First-principles data

The point defect Mn_{Al} in L12 scandium trialuminide was studied in GGA-PBEsol (remark: not checked against measurements), where its formation energy change ΔE_form for a -1.5% hydrostatic change in cell volume equals -20 meV, its formation energy change ΔE_form for a +1.5% hydrostatic change in cell volume equals 19 meV, its ΔEf at +2% biaxial strain in the (001) plane, lowest-energy defect orientation equals 26 meV, its formation enthalpy change with uniaxial loading along [100] to -1% strain, for the preferred defect orientation equals -12 meV and its formation enthalpy change with uniaxial loading along [100] to +1% strain, for the preferred defect orientation equals 3 meV.
The reaction Si-N + H2O → Si-OH + H-N of one molecule with one Si-N bond in a-Hf₂Si₂O₅N₂ (single bond of length 1.69 Å chosen for a low saddle-point energy, nearest neighbours 3 O and 1 N for the attacked Si, 1 Si and 3 Hf for the leaving N, angles to the bond at the latter 95°, 97° and 138°) was studied in r2SCAN on r2SCAN+rVV10 geometries (remark: the same calculation in r2SCAN+rVV10 missed its lab check on reaction energies; a learned potential made the glass; other bonds change too; the search is unsure in glasses with a metal; the attacked bond doesn't fully break), where its reaction energy relative to the gas-phase molecule and the pristine glass (negative = exothermic) equals -0.43 eV.
Co on Zn's site in wurtzite ZnO (P63mc) (charge +1, spin 2, about Cs symmetry, nucleus: O with 4 Zn at 1.95 to 1.98 Å, 4.96 Å from the atom with the most spin, mean of 3 alike) was studied in r2SCAN on HSE06 geometries (remark: in a test radical the isotropic part was over 25% off the all-electron value), where its isotropic part of the ¹⁷O hyperfine tensor equals -0.55 MHz and its ¹⁷O anisotropic hfi parameter (A∥ − a)/2 equals -0.34 MHz.
Within harmonic transition-state theory on optB88-vdW//rev-vdW-DF2, the reaction AlH3(N(CH3)3)* → AlH2(N(CH3)3)* + H* on Al-terminated RuAl(100) precovered with 22.3 Ru per nm² (supercell area of 1.07 nm²) (remark: the same calculation in rev-vdW-DF2 missed its lab check on clean surfaces' barriers; the layer is metastable; may be too fast, as any rise to the separated fragments isn't counted) is found to have a log10 of the reactive sticking probability at 300 °C of 0.0.